Interstitial copper (Cu$_\text{i}$) in Ag$_2$MgGeO$_4$ (space group I$\bar{4}$, no. 82) was studied in a hydrogen-like model (on r²SCAN's band mass) (remark: a hydrogen-like estimate), where its defect's donor level, below the conduction-band bottom equals 0.05 eV.
Within r²SCAN, against HSE06's band edges, interstitial phosphorus (P$_\text{i}$) in orthorhombic AgInS$_2$ is found to have a defect's donor level, below the conduction-band bottom of 0.92 eV, a defect's acceptor level, above the valence-band top of 1.43 eV and a defect's deepest level, from the nearer band edge of 0.69 eV.